First-principles data

compound & functional & remark & ε(0) \\
\hline
amorphous silicon aluminum oxynitride (Al/(Si+Al) = 0.13, N/(N+O) = 0.61) & DFT (r2SCAN) & a learned potential made the glass & 7.338 \\
amorphous silicon magnesium strontium boron oxynitride (Mg/(Si+Mg+Sr+B) = 0.29, Sr/(Si+Mg+Sr+B) = 0.12, B/(Si+Mg+Sr+B) = 0.05, N/(N+O) = 0.25) & DFT (r2SCAN) & a learned potential made the glass & 8.094 \\
amorphous Ta$_{0.68}$Hf$_{0.18}$Y$_{0.14}$O$_{2.27}$ & DFT (r2SCAN) & a learned potential made the glass & 17.690 \\
amorphous Zr53Ta31Hf16 oxide & DFT (r2SCAN) & a learned potential made the glass & 21.624 \\
amorphous aluminum silicon oxynitride (Si/(Al+Si) = 0.35, N/(N+O) = 0.2) & DFT (r2SCAN) & a learned potential made the glass & 8.263 \\
amorphous Ga$_{0.28}$Ge$_{0.14}$Sb$_{0.15}$Te$_{0.43}$ & DFT (r2SCAN) & a learned potential made the glass & 22.656 \\
amorphous Ba$_{0.37}$Zr$_{0.32}$La$_{0.31}$O$_{1.475}$ & DFT (r2SCAN) & a learned potential made the glass & 20.181 \\
amorphous 31.6Ta2O5·68.4TeO2 & DFT (r2SCAN) & a learned potential made the glass & 23.402 \\
amorphous silicon aluminum oxynitride (Al/(Si+Al) = 0.23, N/(N+O) = 0.28) & DFT (r2SCAN) & a learned potential made the glass & 6.223 \\
amorphous Nb$_{0.71}$Te$_{0.29}$O$_{2.355}$ & DFT (r2SCAN) & a learned potential made the glass & 25.681 \\
amorphous B$_{0.57}$Ge$_{0.43}$O$_{1.715}$ & DFT (r2SCAN) & a learned potential made the glass & 4.542 \\
amorphous Zr76Ta24 oxide & DFT (r2SCAN) & a learned potential made the glass & 22.784 \\
amorphous In$_{0.73}$Ga$_{0.1}$Zn$_{0.09}$Sn$_{0.08}$O$_{1.495}$ & DFT (r2SCAN) & a learned potential made the glass & 16.691 \\
amorphous Si$_{0.09}$Te$_{0.18}$Se$_{0.73}$ & DFT (r2SCAN) & a learned potential made the glass & 13.443 \\
amorphous Zr$_{0.9}$Ta$_{0.1}$O$_{2.05}$ & DFT (r2SCAN) & a learned potential made the glass & 22.663 \\
amorphous Hf$_{0.66}$Ta$_{0.28}$Ti$_{0.06}$O$_{2.14}$ & DFT (r2SCAN) & a learned potential made the glass & 18.738 \\
amorphous Si$_{0.67}$Ti$_{0.15}$Al$_{0.1}$P$_{0.08}$O$_{1.99}$ & DFT (r2SCAN) & a learned potential made the glass & 5.321 \\
amorphous Hf55Al25Si13Ti7 oxide & DFT (r2SCAN) & a learned potential made the glass & 14.728 \\
amorphous Hf60Y27Al13 oxide & DFT (r2SCAN) & a learned potential made the glass & 17.248 \\
amorphous Zr$_{0.93}$Lu$_{0.07}$O$_{1.96}$ & DFT (r2SCAN) & a learned potential made the glass & 25.600 \\
amorphous B$_{0.39}$Al$_{0.34}$Si$_{0.27}$O$_{1.635}$ & DFT (r2SCAN) & a learned potential made the glass & 4.514 \\
amorphous B$_{0.61}$Al$_{0.39}$O$_{1.5}$ & DFT (r2SCAN) & a learned potential made the glass & 5.095 \\
amorphous aluminum boron oxynitride (B/(Al+B) = 0.47, N/(N+O) = 0.15) & DFT (r2SCAN) & a learned potential made the glass & 6.467 \\
amorphous Zr70La16Si14 oxide & DFT (r2SCAN) & a learned potential made the glass & 20.831 \\